Computed values

Crystal; Symmetry; Method; Result
Au3 Ca1 Ga4; P4/mmm; DFT-r2SCAN; "occupation n_5d per Au atom 9.6; occupied Au 5d band center relative to the Fermi level -5.33 eV; occupation n_4s per Ga atom 1.3; occupied Ga 4s band center relative to the Fermi level -6.30 eV; occupation n_4p per Ga atom 2.2; occupied Ga 4p band center relative to the Fermi level -3.80 eV"
C1 Ga1 Mo1 Nb1; P-3m1; DFT-r2SCAN; "occupation n_4p per Ga atom 2.1; occupied Ga 4p band center relative to the Fermi level -3.32 eV; occupation n_2p per C atom 3.1; occupied C 2p band center relative to the Fermi level -5.26 eV"